Calculated properties

formula, space group, system, functional, remark, result
Sc3SeP2, #71, -, r2SCAN, -, ρ_calc 3.960 g/cm3; avg. NN distance rNN 2.629 Å; lattice parameter along the a axis 3.781 Å; unit-cell parameter b 5.361 Å; c-axis lattice parameter 11.41 Å; average distance from the P site to its 6 nearest neighbors 2.651 Å
ordered Cs0.5K0.5Br, #166, -, HSE12, -, lowest ω_opt(Γ) (< 0 if imaginary) 57.60 cm⁻¹
SnPbAuI7 (tin lead gold iodide), #1, -, PBEsol, without LO-TO splitting, highest Γ-point phonon frequency 187 cm⁻¹
Hg4SeTe3, Pm, on the lattice of Cd4SeTe3, PBEsol, -, lowest ω_opt(Γ) (< 0 if imaginary) 11.56 cm⁻¹
Sc6Se3Te2O, #12, -, SevenNet-l3i5 (machine-learned potential), -, incompressibility 82 GPa
Ti2RuSi2 (titanium ruthenium silicide), #71, (001)-plane biaxial strain: +1.6%, PET-OMat-S (machine-learned potential), without LO-TO splitting, highest Γ-point phonon frequency 454 cm⁻¹
YSbV2O8, #119, -, PBEsol, -, lowest ω_opt(Γ) (< 0 if imaginary) -47.27 cm⁻¹; average electronic part of the relative permittivity 5.674; direction-averaged n(0) 2.382; birefringence (ne − no) 0.356
HgAu2GeTeSSe2, #1, -, PBEsol, doubtful, average electron effective mass 0.32 m₀
ordered Hf0.5Zr0.5SSe, #8, uniaxial strain ε = +1% along [010], r2SCAN+D3(BJ), -, "strain energy Es 0.935 meV atom⁻¹; σ (uniaxial, tension positive) 1.244 GPa"
AuInTeSe, P1, -, PBEsol, -, V/N 28 Å3/atom
Li2Ga2Se3S, C2, -, PBEsol, -, E_form -0.9 eV per atom
Nb4Rh4Sn3Sb, P-43m, "+1% biaxial strain in the (111) plane, other dimensions held", HSE06, -, theoretical energy band gap 0.0 eV
CsH2N, #8, (100)-plane biaxial strain: +1%, r2SCAN, -, strain perpendicular to the (100) plane -0.968 %
MnK2Cl5Br, #107, -, optB88-vdW+U+SOC, -, highest spin moment of any atom 3.497 μ_B; largest absolute orbital contribution to an atom's magnetic moment 0.003 μ_B
MgNiO2 (magnesium nickel oxide), #47, uniaxial strain ε = -3% along [001], AM05, -, V/N 9 Å3/atom
LaAuS2, P21/m, -, HSEsol, -, theoretical smallest direct gap 2.205 eV